Computed values

With DFT-r2SCAN, we obtain for Gd2GaGe2 (P4/mbm) an energy above competing phases of 49 meV/atom and a states at Fermi level of 0.47 per eV per atom. With DFT-r2SCAN, we obtain for WCo7P2 (I4/mmm, No. 139) an energy above competing phases of 68 meV/atom and a states at Fermi level of 0.48 per eV per atom. With r2SCAN+U, we obtain for ZnCo4O5 (I-4, No. 82) an energy above competing phases of 9 meV/atom. Calculations on Cs2Cr2Cl5F (Cc, No. 9) with r2SCAN+U+rVV10 yield an energy above competing phases of 20 meV/atom. With HSEsol, we obtain for K2MgSiS4 (I-42m, No. 121) an energy above competing phases of 37 meV/atom. With DFT-r2SCAN, we obtain for cubic rhenium(VI) oxide an energy above competing phases of -121 meV/atom. With DFT-r2SCAN, we obtain for PON (phosphoryl nitride) (Cc, No. 9) an energy above competing phases of -53 meV/atom. With r2SCAN+U, we obtain for FeO(OH) (iron(III) oxide-hydroxide) (Fdd2, No. 43) an energy above competing phases of 19 meV/atom. With r2SCAN+rVV10, we obtain for Cu5Ti2I13 (P1, No. 1) an energy above competing phases of 28 meV/atom. With r2SCAN+rVV10, we obtain for Pa2CoSb4 (P-4m2, No. 115) an energy above competing phases of -5 meV/atom and a states at Fermi level of 0.32 per eV per atom. Calculations on SrTiO3 (strontium titanium oxide) (R-3c, No. 167) with DFT-r2SCAN yield an energy above competing phases of -47 meV/atom. With DFT-r2SCAN, we obtain for ordered Ta1.5Nb0.5GaC (P3m1, No. 156) an energy above competing phases of 6 meV/atom. Calculations on TiV2B2 (Pmc2_1, No. 26) with DFT-r2SCAN yield an energy above competing phases of 35 meV/atom and a states at Fermi level of 0.50 per eV per atom. Calculations on MnTcI3Br3 (P1, No. 1) with r2SCAN+U yield an energy above competing phases of 17 meV/atom. Calculations on WOsB (Pnma, No. 62) with DFT-PBE yield an energy above competing phases of 38 meV/atom. Calculations on CoMnFeF6 (Cm, No. 8) with r2SCAN+U yield an energy above competing phases of 40 meV/atom.